DFT (LDA) run on CdGeBr6 (R3) finished: hole mass (harmonic mean over directions) = 1.009 m_e
MACE-MPA-0 (machine-learned potential) run on TiBiAl2O6 (#155) finished: lowest optical phonon at the zone centre (negative if imaginary) = -244.5 cm⁻¹
SevenNet-l3i5+D3(BJ) (machine-learned potential) run on zinc-blende aluminum monophosphide (#216), biaxially strained by -1.2% in the (110) plane finished: volume = 19.9 Å³/atom
DFT-PBE run on Ti11VO24 (#25) finished: largest spin moment on one atom = 0.618 μB
DFT-PBEsol run on Hf2TiS6, 2D form, under an in-plane biaxial strain of +0.5% finished: energy relative to the unstrained cell = 0.373 meV/atom, mean in-plane stress, positive in tension = 0.486 N/m
DFT-PBE run on Bi3SbS6, 2D form (remark: doubtful) finished: electron affinity = 5.35 eV
DFT-PBE run on Dy2Co5Al12 (#166) finished: energy of formation = -0.41 eV/atom
DFT-PBE run on TiTaCAl (#160), +3% [11-20] uniaxial strain, lateral dimensions fixed finished: computed band gap = 0.00 eV